First-principles data

PdPt2Te3 in Cmc21; PET-OMat-S (machine-learned potential) (remark: without LO-TO splitting); maximum zone-center phonon frequency (no LO-TO splitting) 165 cm-1
palladium; DFT (PBE) (remark: doubtful); ρ$_{calc}$ 11.53 g/cm3 [observed: density = 12 g/cm³ (at STP)]